Simulation summary

With DFT-r2SCAN, we obtain for Ca2Ir4ZnGa3 (P-4m2) a real part of the dielectric function at 633 nm of -3.8 and an ε2 at 633 nm of 22. With DFT-r2SCAN, we obtain for SrMg₃Ga₂ (Immm) an interband contribution to ε2 at 3 eV of 13 and an interband contribution to ε2 at 5 eV of 3.1. With DFT-r2SCAN, we obtain for LaTeO₄F (C2/m) a dE_g/dP of 55.1 meV/GPa, a calculated volume deformation potential of the band gap aV of -2.35 eV, a calculated V(∂Eg^dir/∂V) of -2.35 eV and a bulk modulus B of 42.7 GPa. Calculations on PrMg₂Cu₉ (P6₃/mmc) with DFT-r2SCAN yield a bulk modulus B0 of 108 GPa. With r²SCAN + spin-orbit coupling, we obtain for CsOH (Pnma) a r2SCAN band gap with spin-orbit coupling of 4.52 eV. Calculations on Pd₅Bi₂Se₂ (C2/m) with DFT-r2SCAN yield a calculated VBM–CBM gap of 0.00 eV. With DFT-r2SCAN, we obtain for Hf2Hg (I4/mmm) (remark: metallic, and in good metals electrons carry most of the heat) a bulk-to-shear modulus ratio of 2.20, a speed of sound (longitudinal) of 3.71 km s⁻¹, a vt of 1.97 km s⁻¹, an average elastic wave velocity vm of 2.20 km s⁻¹, a Debye temperature of 236 K and a theoretical minimum κL of 0.55 W/(m K). With DFT-r2SCAN, we obtain for Sc₂Pd₅Sn (Pbam) an avg. Bader vol. (Sc) of 10.2 Å3, an avg. Bader vol. (Pd) of 19.0 Å3 and an avg. Bader vol. (Sn) of 18.2 Å3. Calculations on Cs2SrAs2O6 (R-3m) with DFT-r2SCAN yield an energy above the ground-state hull of 22 meV per atom, a cohesive energy Ec of 4.37 eV per atom and a density of 4.59 g/cm3. Calculations on Ca₂CoZnC (P4/mmm) with DFT-r2SCAN yield an avg. Bader vol. (Ca) of 13.9 Å3, an avg. Bader vol. (Co) of 20.4 Å3, an avg. Bader vol. (Zn) of 30.2 Å3 and an avg. Bader vol. (C) of 15.7 Å3. With DFT-r2SCAN, we obtain for PuRe₂SiC (Cmcm) a plasma energy of 2.37 eV, a Fermi-surface rms average of vF of 2.32 ×10⁵ m/s, a ρ·λ of 23.0 ×10⁻¹⁶ Ω m², a smallest intraband plasma frequency of 1.61 eV, a maximum plasma frequency of 3.10 eV and a best-axis ρλ of 14.4 ×10⁻¹⁶ Ω m². With DFT-r2SCAN, we obtain for MgFeP (P4/nmm) a Vzz at the Mg nucleus of -1.03 ×10²¹ V/m², an EFG asymmetry parameter η at the Mg site of 0.00, an abs(CQ) for Mg of 4.98 MHz, a highest Mg NQR frequency of 1.49 MHz, a Vzz at the Fe nucleus of -0.89 ×10²¹ V/m² and an EFG asymmetry parameter η at the Fe site of 0.00. Calculations on Mg₄Ni₂Sn₅ (P2/m) with DFT-r2SCAN yield an avg. Bader vol. (Mg) of 6.5 Å3, an avg. Bader vol. (Ni) of 22.3 Å3 and an avg. Bader vol. (Sn) of 31.6 Å3. With DFT-r2SCAN, we obtain for Sc2Zr3Zn3 (Immm) a 3d-projected electron count per Sc site in the occupied bands of 2.0, a centre of gravity of the occupied Sc 3d states with respect to the Fermi energy of -0.98 eV, a 4d-projected electron count per Zr site in the occupied bands of 3.4, a centre of gravity of the occupied Zr 4d states with respect to the Fermi energy of -1.40 eV, a 3d-projected electron count per Zn site in the occupied bands of 9.9 and a centre of gravity of the occupied Zn 3d states with respect to the Fermi energy of -7.13 eV. With DFT-HSE06, we obtain for MgMn₈Si₁₀O₃₀ (P1) a calculated VBM–CBM gap of 1.73 eV. Calculations on LiZn₂F₅ (Cmcm) with DFT-r2SCAN yield a ΔHf of -2.70 eV per atom. Calculations on C₄H₈MnN₂O₆ (C2/c) with r²SCAN+U+rVV10 yield an abs(CQ) for Mn of 6.82 MHz and a highest Mn NQR frequency of 1.98 MHz. Calculations on Cs₂SnF₄ (Cmcm) with DFT-r2SCAN yield a DOS effective mass md* of the conduction band of 1.6 m_0, a conduction-band effective DOS at room temperature of 5.1e+19 per cm³, an energy separation to the next conduction band of 1.60 eV, an effective hole mass of 1.0 m_0, a density of states effective mass of holes of 5.3 m_0 and an effective valence band density of states (300 K) of 3e+20 per cm³. Calculations on La₂Ag₂Au₃ (Cmcm) with DFT-r2SCAN yield a volume of 23.8 Å3/atom. With DFT-r2SCAN, we obtain for CuCoAlSe₄ (P4₁22) (remark: metallic, and in good metals electrons carry most of the heat) a bulk-to-shear modulus ratio of 2.82, a speed of sound (longitudinal) of 4.72 km s⁻¹, a vt of 2.32 km s⁻¹, an average elastic wave velocity vm of 2.60 km s⁻¹, a Debye temperature of 290 K and a theoretical minimum κL of 0.73 W/(m K). Calculations on Sr₂RhIr (Amm2) with DFT-r2SCAN yield an avg. Bader vol. (Sr) of 21.5 Å3, an avg. Bader vol. (Rh) of 32.2 Å3 and an avg. Bader vol. (Ir) of 35.7 Å3. Calculations on La₄PNTe₂ (P2/m) with r²SCAN+rVV10 yield a Fermi-level density of states of 0.42 per eV per atom. Calculations on Cs₂NiPu₃O₁₂ (P-1) with r²SCAN+U yield a saturation magnetisation μ_0M_s of 0.23 T. With DFT-r2SCAN, we obtain for W2Mo3 (I4/mmm) a plasma energy of 7.45 eV, a Fermi-surface rms average of vF of 8.32 ×10⁵ m/s, a ρ·λ of 7.94 ×10⁻¹⁶ Ω m², a smallest intraband plasma frequency of 7.44 eV, a maximum plasma frequency of 7.47 eV and a best-axis ρλ of 7.78 ×10⁻¹⁶ Ω m².